DFT results

r2SCAN + Boltzmann transport with a constant mean free path gives Zr₃Cu₂Zn (Fd3̄m) (r2SCAN structure) (remark: not checked against measurements) a transverse orbital magnetoresistance Δρ/ρ (averaged over three axes, with field times mean free path at 100 T nm) of 5.8 %, a transverse orbital magnetoresistance Δρ/ρ (averaged over three axes, with field times mean free path at 1000 T nm) of 100 %, a longitudinal orbital magnetoresistance Δρ/ρ (averaged over three axes, with field times mean free path at 100 T nm) of 2.6 % and a longitudinal orbital magnetoresistance Δρ/ρ (averaged over three axes, with field times mean free path at 1000 T nm) of 25 %.
r2SCAN with spin–orbit coupling + Boltzmann transport with a constant mean free path gives WTe₂ (Pmn2₁) (r2SCAN structure, axes a < b < c) (remark: not checked against measurements; without dispersion, so weakly bound layers or chains may lie too far apart; its Fermi surface is small, so slight doping could change this greatly) a transverse orbital magnetoresistance Δρ/ρ (averaged over three axes, with field times mean free path at 100 T nm) of 4.5 %, a transverse orbital magnetoresistance Δρ/ρ (averaged over three axes, with field times mean free path at 1000 T nm) of 170 %, a longitudinal orbital magnetoresistance Δρ/ρ (averaged over three axes, with field times mean free path at 100 T nm) of 1.1 % and a longitudinal orbital magnetoresistance Δρ/ρ (averaged over three axes, with field times mean free path at 1000 T nm) of 12 %.
HSE06 + Boltzmann transport with a constant mean free path gives Zr₃Ga₅ (Cmcm) (r2SCAN structure, axes b < a < c) (remark: not checked against measurements) a transverse orbital magnetoresistance Δρ/ρ (averaged over three axes, with field times mean free path at 100 T nm) of 3.0 %, a transverse orbital magnetoresistance Δρ/ρ (averaged over three axes, with field times mean free path at 1000 T nm) of 58 %, a longitudinal orbital magnetoresistance Δρ/ρ (averaged over three axes, with field times mean free path at 100 T nm) of 1.3 % and a longitudinal orbital magnetoresistance Δρ/ρ (averaged over three axes, with field times mean free path at 1000 T nm) of 22 %.
r2SCAN + Boltzmann transport with a constant mean free path gives V₂B₃ (Cmcm) (r2SCAN structure, axes c < a < b) (remark: not checked against measurements) a transverse orbital magnetoresistance Δρ/ρ (averaged over three axes, with field times mean free path at 100 T nm) of 2.1 %, a transverse orbital magnetoresistance Δρ/ρ (averaged over three axes, with field times mean free path at 1000 T nm) of 46 %, a longitudinal orbital magnetoresistance Δρ/ρ (averaged over three axes, with field times mean free path at 100 T nm) of 1.2 % and a longitudinal orbital magnetoresistance Δρ/ρ (averaged over three axes, with field times mean free path at 1000 T nm) of 19 %.
HSE06 + Boltzmann transport with a constant mean free path gives Pt2CuIn (P4/mmm) (r2SCAN structure) (remark: not checked against measurements) a transverse orbital magnetoresistance Δρ/ρ (averaged over three axes, with field times mean free path at 100 T nm) of 2.3 %, a transverse orbital magnetoresistance Δρ/ρ (averaged over three axes, with field times mean free path at 1000 T nm) of 54 %, a longitudinal orbital magnetoresistance Δρ/ρ (averaged over three axes, with field times mean free path at 100 T nm) of 0.92 % and a longitudinal orbital magnetoresistance Δρ/ρ (averaged over three axes, with field times mean free path at 1000 T nm) of 18 %.
PBEsol + Boltzmann transport with a constant mean free path predicts that ZrSb2 (Pnnm) (r2SCAN structure, axes c < a < b) (remark: not checked against measurements) has a transverse orbital magnetoresistance Δρ/ρ (averaged over three axes, with field times mean free path at 100 T nm) of 3.3 %, a transverse orbital magnetoresistance Δρ/ρ (averaged over three axes, with field times mean free path at 1000 T nm) of 90 %, a longitudinal orbital magnetoresistance Δρ/ρ (averaged over three axes, with field times mean free path at 100 T nm) of 1.1 % and a longitudinal orbital magnetoresistance Δρ/ρ (averaged over three axes, with field times mean free path at 1000 T nm) of 16 %.
HSE06 + Boltzmann transport with a constant mean free path predicts that Ba2Cd3Bi4 (Cmce) (r2SCAN structure, axes a < c < b) (remark: not checked against measurements; without dispersion, so weakly bound layers or chains may lie too far apart) has a transverse orbital magnetoresistance Δρ/ρ (averaged over three axes, with field times mean free path at 100 T nm) of 3.9 %, a transverse orbital magnetoresistance Δρ/ρ (averaged over three axes, with field times mean free path at 1000 T nm) of 96 %, a longitudinal orbital magnetoresistance Δρ/ρ (averaged over three axes, with field times mean free path at 100 T nm) of 2.3 % and a longitudinal orbital magnetoresistance Δρ/ρ (averaged over three axes, with field times mean free path at 1000 T nm) of 38 %.
r2SCAN + Boltzmann transport with a constant mean free path predicts that geversite (PtSb₂) (r2SCAN structure) (remark: not checked against measurements; its Fermi surface is small, so slight doping could change this greatly; it has a gap, or nearly one, in some functional, so may be no metal) has a transverse orbital magnetoresistance Δρ/ρ (averaged over three axes, with field times mean free path at 100 T nm) of 12 %, a transverse orbital magnetoresistance Δρ/ρ (averaged over three axes, with field times mean free path at 1000 T nm) of 550 %, a longitudinal orbital magnetoresistance Δρ/ρ (averaged over three axes, with field times mean free path at 100 T nm) of 2.1 % and a longitudinal orbital magnetoresistance Δρ/ρ (averaged over three axes, with field times mean free path at 1000 T nm) of 9.7 %.
r2SCAN with spin–orbit coupling + Boltzmann transport with a constant mean free path predicts that Lu2Ni2Al (Immm) (r2SCAN structure, axes a < b < c) (remark: not checked against measurements) has a transverse orbital magnetoresistance Δρ/ρ (averaged over three axes, with field times mean free path at 100 T nm) of 1.6 %, a transverse orbital magnetoresistance Δρ/ρ (averaged over three axes, with field times mean free path at 1000 T nm) of 41 %, a longitudinal orbital magnetoresistance Δρ/ρ (averaged over three axes, with field times mean free path at 100 T nm) of 0.79 % and a longitudinal orbital magnetoresistance Δρ/ρ (averaged over three axes, with field times mean free path at 1000 T nm) of 19 %.
r2SCAN + Boltzmann transport with a constant mean free path gives TaRhSi (Pnma) (r2SCAN structure, axes b < a < c) (remark: not checked against measurements) a transverse orbital magnetoresistance Δρ/ρ (averaged over three axes, with field times mean free path at 100 T nm) of 2.7 %, a transverse orbital magnetoresistance Δρ/ρ (averaged over three axes, with field times mean free path at 1000 T nm) of 99 %, a longitudinal orbital magnetoresistance Δρ/ρ (averaged over three axes, with field times mean free path at 100 T nm) of 1.3 % and a longitudinal orbital magnetoresistance Δρ/ρ (averaged over three axes, with field times mean free path at 1000 T nm) of 28 %.
PBEsol + Boltzmann transport with a constant mean free path predicts that potassium graphite (KC₈) (r2SCAN structure, axes a < b < c) (remark: not checked against measurements) has a transverse orbital magnetoresistance Δρ/ρ (averaged over three axes, with field times mean free path at 100 T nm) of 2.1 %, a transverse orbital magnetoresistance Δρ/ρ (averaged over three axes, with field times mean free path at 1000 T nm) of 63 %, a longitudinal orbital magnetoresistance Δρ/ρ (averaged over three axes, with field times mean free path at 100 T nm) of 1.3 % and a longitudinal orbital magnetoresistance Δρ/ρ (averaged over three axes, with field times mean free path at 1000 T nm) of 28 %.
LAK + Boltzmann transport with a constant mean free path gives Lu3Os (Pnma) (r2SCAN structure, axes c < a < b) (remark: not checked against measurements) a transverse orbital magnetoresistance Δρ/ρ (averaged over three axes, with field times mean free path at 100 T nm) of 3.9 %, a transverse orbital magnetoresistance Δρ/ρ (averaged over three axes, with field times mean free path at 1000 T nm) of 91 %, a longitudinal orbital magnetoresistance Δρ/ρ (averaged over three axes, with field times mean free path at 100 T nm) of 2.1 % and a longitudinal orbital magnetoresistance Δρ/ρ (averaged over three axes, with field times mean free path at 1000 T nm) of 42 %.
PBEsol + Boltzmann transport with a constant mean free path predicts that B2 YRh (Pm-3m) (r2SCAN structure) (remark: not checked against measurements) has a transverse orbital magnetoresistance Δρ/ρ (averaged over three axes, with field times mean free path at 100 T nm) of 4.1 %, a transverse orbital magnetoresistance Δρ/ρ (averaged over three axes, with field times mean free path at 1000 T nm) of 68 %, a longitudinal orbital magnetoresistance Δρ/ρ (averaged over three axes, with field times mean free path at 100 T nm) of 0.34 % and a longitudinal orbital magnetoresistance Δρ/ρ (averaged over three axes, with field times mean free path at 1000 T nm) of 4.3 %.
LAK + Boltzmann transport with a constant mean free path predicts that cubic Laves phase ZrNi₂ (r2SCAN structure) (remark: not checked against measurements; the lattice has imaginary phonons at 295 K in one or more functionals) has a transverse orbital magnetoresistance Δρ/ρ (averaged over three axes, with field times mean free path at 100 T nm) of 1.5 %, a transverse orbital magnetoresistance Δρ/ρ (averaged over three axes, with field times mean free path at 1000 T nm) of 48 %, a longitudinal orbital magnetoresistance Δρ/ρ (averaged over three axes, with field times mean free path at 100 T nm) of 1.0 % and a longitudinal orbital magnetoresistance Δρ/ρ (averaged over three axes, with field times mean free path at 1000 T nm) of 19 %.
HSE06 + Boltzmann transport with a constant mean free path predicts that MoB (I41/amd) (r2SCAN structure) (remark: not checked against measurements) has a transverse orbital magnetoresistance Δρ/ρ (averaged over three axes, with field times mean free path at 100 T nm) of 1.1 %, a transverse orbital magnetoresistance Δρ/ρ (averaged over three axes, with field times mean free path at 1000 T nm) of 36 %, a longitudinal orbital magnetoresistance Δρ/ρ (averaged over three axes, with field times mean free path at 100 T nm) of 0.58 % and a longitudinal orbital magnetoresistance Δρ/ρ (averaged over three axes, with field times mean free path at 1000 T nm) of 17 %.
r2SCAN with spin–orbit coupling + Boltzmann transport with a constant mean free path predicts that BaRh₃Pb₆ (Cmcm) (r2SCAN structure, axes c < a < b) (remark: not checked against measurements) has a transverse orbital magnetoresistance Δρ/ρ (averaged over three axes, with field times mean free path at 100 T nm) of 2.8 %, a transverse orbital magnetoresistance Δρ/ρ (averaged over three axes, with field times mean free path at 1000 T nm) of 79 %, a longitudinal orbital magnetoresistance Δρ/ρ (averaged over three axes, with field times mean free path at 100 T nm) of 0.94 % and a longitudinal orbital magnetoresistance Δρ/ρ (averaged over three axes, with field times mean free path at 1000 T nm) of 18 %.